Computed values

With r²SCAN+rVV10//rev-vdW-DF2, we obtain for the SiBr(CH3)3* fragmentation step giving SiBr(CH3)2* + CH3* on an Mo(110) slab (remark: not checked against measurements) a reaction energy (each species adsorbed separately) of 0.84 eV.
With r2SCAN meta-GGA, we obtain for Ce-alloyed polar Pca2₁ HfO2 with Ce on 6.25% of cation sites ((001) layer strained biaxially by +1%, random alloy modelled by a single Hf30Ce2O64 SQS, no domain walls, long axis as 1 and polarization direction as 3, fluorite taken as the nonpolar reference) (remark: not checked against measurements) an elastic constant C11 of 306 GPa, an elastic constant C22 of 392 GPa, an elastic constant C33 of 381 GPa, an elastic constant C23 of 124 GPa, an elastic constant C13 of 89 GPa and an elastic constant C12 of 111 GPa.
Calculations on the TeOCl + Cl⁻ channel of DEA to gaseous TeOCl2 with B2GP-PLYP-D3(BJ)//ωB97X-D3(BJ) (remark: not checked against measurements) yield a thermochemical threshold energy at 0 K of -0.89 eV.
With r2SCAN meta-GGA, we obtain for W replacing Al (WAl) in zirconium trialuminide (space group I4/mmm, No. 139) (Al 4c site, D0_23 structure) (remark: not checked against measurements) a formation energy relative to that of W's most stable site (extreme Al-rich limit, where a native defect costs no energy) of 2.71 eV, a formation energy relative to that of W's most stable site (extreme Zr-rich limit, where a native defect costs no energy) of 0.14 eV and a formation energy relative to that of W's most stable site (chemical potentials midway between their two extremes) of 0.84 eV.
With r²SCAN+rVV10//rev-vdW-DF2, we obtain for the splitting of Mo(PF3)2* into Mo(PF3)* and PF3* on the tetragonal MoSi2(112) surface with silicon as the outermost layer (remark: the same calculation in rev-vdW-DF2 missed its lab check) an activation barrier from the adsorbed reactant of 1.60 eV.
With scalar-relativistic MP2, we obtain for the Tc + Te system (two neutral atoms in free space) (most stable electronic state found, E = 0 for the dissociated atoms) (remark: not checked against measurements) an interaction energy (1.5 Å apart) of 30.18 eV, an interaction energy (1.6 Å apart) of 18.23 eV, an interaction energy (1.8 Å apart) of 5.548 eV, an interaction energy (2 Å apart) of -0.183 eV and an interaction energy (2.2 Å apart) of -2.328 eV.
With HSE06 on r²SCAN+rVV10 geometries, we obtain for a stack of α-In2Se3-type Ga2Se3 (fourfold side down), α-In2Se3-type Ga2Se3 (fourfold side down) and α-In2Se3-type Ga2Se3 (fourfold side up) (bottom to top) in AbBcA BcCaB CbAaC stacking (stacking listed bottom to top, anions in uppercase) (remark: not checked against measurements) a calculated band gap of 0.60 eV.
Calculations on CHCCHCHCC adsorbed on Ru(10-11) with rev-vdW-DF2 yield a net Bader charge on the adsorbate of -1.36 e, a work function change on adsorption (one adsorbate per 0.93 nm²) of -0.54 eV and a highest harmonic wavenumber of the adsorbate of 3025 cm-1.